Calculated properties

r²SCAN gives BaSrAl2Ga2O8 [P-3] (+1% biaxial strain in the (0001) plane) a minimum optical phonon frequency ω_min at the Γ point (imaginary modes negative) of 63.62 1/cm, an ε∞ (isotropic average) of 3.071, a mean long-wavelength refractive index of 1.752 and a refractive index difference ne − no of -0.050.
r²SCAN+D3(BJ)-ATM gives ordered Sr3Al2As2.5P1.5 [P1] a CBM effective mass of 0.69 mₑ.
PET-MAD-S 1.6 (machine-learned potential) gives VZrC [I-42d] (remark: doubtful: the cell is unstable against strain in DFT) a stiffness matrix element C44 of 86.47 GPa, a VRH Poisson's ratio of 0.285, a longitudinal sound velocity vl (polycrystalline) of 6.939 km/s, a polycrystalline shear wave velocity of 3.806 km/s and an elastic-constant Debye temperature TD of 525.0 K.
HSE06 gives Ag4IrCu [I422] a minimum optical phonon frequency ω_min at the Γ point (imaginary modes negative) of 42.18 1/cm.